## LiAu5 in P6/mmm
r2SCAN meta-GGA results
mean energy of a set of vacancies: 0.58 eV

## MgRu4Al7 in C2
r2SCAN meta-GGA results
mean energy of a set of vacancies: 2.09 eV

## Ta2Fe3Si in P63/mmc
r2SCAN meta-GGA results
mean energy of a set of vacancies: 2.66 eV

## La3ScMo8Al16 in I4/mmm
r2SCAN meta-GGA results
mean energy of a set of vacancies: 1.66 eV

## ZrNiSi in Pnma
r2SCAN meta-GGA results
mean energy of a set of vacancies: 2.52 eV

## NbNiSi in Pnma
r2SCAN meta-GGA results
mean energy of a set of vacancies: 2.11 eV

## Ca2PtGa3 in Cm
r2SCAN meta-GGA results
mean energy of a set of vacancies: 1.30 eV

## B2 FeCo
r2SCAN meta-GGA results
mean energy of a set of vacancies: 2.02 eV

## Co2Ga3 in P-3m1
r2SCAN meta-GGA results
mean energy of a set of vacancies: 0.60 eV

## Ni4Si in I4/m
r2SCAN meta-GGA results
mean energy of a set of vacancies: 1.16 eV

## trinickel silicide (Ni3Si) in P63/mmc
r2SCAN meta-GGA results
mean energy of a set of vacancies: 1.23 eV

## CoNiAl2 in Fm-3m
r2SCAN meta-GGA results
mean energy of a set of vacancies: 1.66 eV

## ScNi in Pm-3m
r2SCAN meta-GGA results
mean energy of a set of vacancies: 1.32 eV

## Heusler Co2TiSi
r2SCAN meta-GGA results
mean energy of a set of vacancies: 1.39 eV

## ZrTa8Ni18 in I4/mmm
r2SCAN meta-GGA results
mean energy of a set of vacancies: 1.83 eV

## MnFe6Co in R-3m
r2SCAN meta-GGA results
mean energy of a set of vacancies: 1.62 eV

## YCo2Si2 in I4/mmm
r2SCAN meta-GGA results
mean energy of a set of vacancies: 2.40 eV

## Mn2Fe3Ga3 in Pmmm
r2SCAN meta-GGA results
mean energy of a set of vacancies: 0.54 eV

## NbCoSi in P-62m
r2SCAN meta-GGA results
mean energy of a set of vacancies: 1.90 eV

## trititanium aluminide (Ti3Al) in I4/mmm
r2SCAN meta-GGA results
mean energy of a set of vacancies: 2.33 eV

## Mo4Ni6AlSi in R-3m
r2SCAN meta-GGA results
mean energy of a set of vacancies: 2.26 eV

## Nb2Ni3Si Laves phase
r2SCAN meta-GGA results
mean energy of a set of vacancies: 2.26 eV

## Zr2MoAl3 in P63/mmc
r2SCAN meta-GGA results
mean energy of a set of vacancies: 2.49 eV

## Y7Co6Al5 in Pmc21
r2SCAN meta-GGA results
mean energy of a set of vacancies: 0.20 eV

## LiZr4Zn7 in P2/m
r2SCAN meta-GGA results
mean energy of a set of vacancies: 1.73 eV

## CoCu3Al4 in P4/mmm
r2SCAN meta-GGA results
mean energy of a set of vacancies: -0.05 eV

## Nb3GaAl8 in Immm
DFT (PBEsol) results
mean energy of a set of vacancies: 1.88 eV

## SrTh2SnBiSb in P3m1
r²SCAN+rVV10 results
mean energy of a set of vacancies: 3.01 eV

## Mn2Al3Si in P4mm
r2SCAN meta-GGA results
mean energy of a set of vacancies: 1.36 eV

## Zr4V4Ge3Si in P4mm
r2SCAN meta-GGA results
mean energy of a set of vacancies: 2.93 eV

## NbMn in Pm-3m
r2SCAN meta-GGA results
mean energy of a set of vacancies: 1.90 eV

## TiRu4AlSi2 in P4/mmm
r2SCAN meta-GGA results
mean energy of a set of vacancies: 2.40 eV